Computed values

Crystal; Symmetry; lab value; Theory; Result
monoclinic Pd8Cu2Te; #12; -; r²SCAN; "Te 5p PDOS per atom integrated over occupied states 3.8; normalized first moment of the occupied Te 5p projected density of states about E_F -5.52 eV"
monoclinic C10H10Br4MnN2; #15; -; r²SCAN+rVV10; "magnitude of C_Q(Mn) 7.96 MHz; highest NQR transition frequency for Mn 2.33 MHz"
orthorhombic Ca2Pd3As5; #72; -; r²SCAN; "plasma energy ħω_p 2.74 eV; rms Fermi velocity ⟨v_F²⟩^(1/2) 3.70 ×10⁵ m/s; ρλ 26.4 ×10⁻¹⁶ Ω m²; minimum plasma frequency 1.98 eV; plasma frequency along the direction where it is highest 3.40 eV; electrical resistivity times electron mean free path (ρ·λ) for transport along the best axis 18.2 ×10⁻¹⁶ Ω m²"
hexagonal ScRh3B4; #176; -; r²SCAN; "mean net atomic charge of Sc from Bader analysis 1.67 e; mean net atomic charge of Rh from Bader analysis -0.38 e; mean net atomic charge of B from Bader analysis -0.13 e"
tetragonal MnTiTaO6; #102; -; r²SCAN+U; total magnetic moment per atom 0.00 Bohr magnetons per atom
Sc5RuGa4; P4/mmm; -; r²SCAN; formation energy -0.67 eV/atom
scheelite-type scandium vanadate; -; -; r²SCAN; "elastic tensor component C11 312 GPa; elastic tensor component C12 147 GPa; elastic tensor component C13 111 GPa; elastic tensor component C33 234 GPa; elastic tensor component C44 46.9 GPa; elastic tensor component C66 41.1 GPa"
Li2NpO4; Pnma; Li2NpO4 (phase not stated): formation enthalpy = -2.7069 eV/atom (298.15 K); r²SCAN; formation energy -2.78 eV/atom
tetragonal BaIr4In2Ge4; #121; -; HSE06; "calculated direct band gap 0.90 eV; calculated E_gap with SO coupling 0.53 eV; calculated SOC-corrected minimum direct gap 0.83 eV"
cubic TiTaCrCo; #216; -; r²SCAN; "real part of the relative permittivity at 633 nm 5.9; imaginary dielectric function ε_2(633 nm) 29"
monoclinic Ti4Nb4Mo3; #12; -; r²SCAN; "R(450 nm) 54 %; R(550 nm) 56 %; R(633 nm) 60 %; R(650 nm) 61 %"
monoclinic CsMnPaSe4; #11; -; r²SCAN+rVV10; "E above hull 67 meV per atom; atomisation energy per atom 4.50 eV/atom; ρ 5.80 g cm⁻³; formation energy per atom including spin-orbit coupling -1.380 eV/atom"